First-principles data

Crystal, Case, Method, Remark, ²H C_Q [MHz], Asymmetry η_Q of the quadrupole coupling tensor
amorphous InGaZnO4 (cooled at 3 K/ps), "H atom (neighbours In at 1.80 Å (which has 5 O), In at 2.16 Å (3 O); nearest O at 2.42 and 2.65 Å) at an O vacancy holding one H (charge -1; as H on metal; the missing O was bonded to 3 In; nearest metals In at 1.6 Å, In at 2.1 Å, In at 2.2 Å, Ga at 2.9 Å and Ga at 3.5 Å)", r2SCAN, "such values missed their lab check, which had only other elements; a learned potential made the glass; metals trap two of the electrons, and in HSE06 such forms are almost never as stable as charge +1", 0.052, 0.23